First-principles data

At the BEEF-vdW on rescaled rev-vdW-DF2 geometries level, outward F diffusion at the C49-TiSi2(021) surface with Si termination (axes a < c < b, the most weakly bound atom of an adsorbed layer of 9.8 F atoms/nm² (8 per cell), with the others left on the surface, from its most stable site 2.37 to 4.73 Å deep to that up to 2.37 Å deep) (remark: not checked against measurements; the real surface would probably be partly covered by its own adatoms; a lower minimum on the inner side makes the barrier from there higher; the saddle leads to a state with a displaced host atom; not the effective barrier, as the route passes a lower minimum that would trap the atom) shows an energy of the saddle point relative to the starting site, without zero-point energy of 0.05 eV.